r2SCAN gives Al₅Au₆Mg (Cmmm) an abs. cross section per particle volume (small sphere in water, 400–700 nm) of 7.1 μm²/μm³ and an abs. cross section per particle volume (small sphere in water, 700–1350 nm) of 1.8 μm²/μm³. r2SCAN predicts that NiPtZr (Cmcm) has an abs. cross section per particle volume (small sphere in water, 400–700 nm) of 13 μm²/μm³ and an abs. cross section per particle volume (small sphere in water, 700–1350 nm) of 4.0 μm²/μm³. r2SCAN gives SrPt3Ge2 (P6/mmm) an abs. cross section per particle volume (small sphere in water, 400–700 nm) of 24 μm²/μm³ and an abs. cross section per particle volume (small sphere in water, 700–1350 nm) of 5.9 μm²/μm³. r2SCAN predicts that AuPtSr₃ (Cmmm) has an abs. cross section per particle volume (small sphere in water, 400–700 nm) of 38 μm²/μm³ and an abs. cross section per particle volume (small sphere in water, 700–1350 nm) of 8.3 μm²/μm³. r2SCAN gives V3Ru (Immm) an abs. cross section per particle volume (small sphere in water, 400–700 nm) of 8.3 μm²/μm³ and an abs. cross section per particle volume (small sphere in water, 700–1350 nm) of 3.5 μm²/μm³. r2SCAN predicts that IrPt₂Sc₄ (R3̄m) has an abs. cross section per particle volume (small sphere in water, 400–700 nm) of 20 μm²/μm³ and an abs. cross section per particle volume (small sphere in water, 700–1350 nm) of 4.7 μm²/μm³. r2SCAN gives Pt₂ZnZr (Pmmn) an abs. cross section per particle volume (small sphere in water, 400–700 nm) of 13 μm²/μm³ and an abs. cross section per particle volume (small sphere in water, 700–1350 nm) of 4.8 μm²/μm³. r2SCAN gives Ge₂InTb₂ (P4/mbm) an abs. cross section per particle volume (small sphere in water, 400–700 nm) of 12 μm²/μm³ and an abs. cross section per particle volume (small sphere in water, 700–1350 nm) of 4.4 μm²/μm³.